DFT results

According to DFT (r2SCAN), B on the Si site at the tetragonal MoSi2(110)/O-terminated α-quartz SiO2(0001) coincidence interface (substituting for Si 0.2 Å from the interface plane, towards the SiO2, one solute atom per 1.59 nm², matched at 9:7 surface cells, rotated by 19°, SiO2 strained by 4.4% and 4%) (remark: not checked against measurements; an idealized interface, with no sites tried inside the SiO2; the partner has distorted; the solute relaxes over 1 Å off that site) has a segregation energy relative to a substitutional site in bulk MoSi2 (negative = favorable segregation) of -1.15 eV.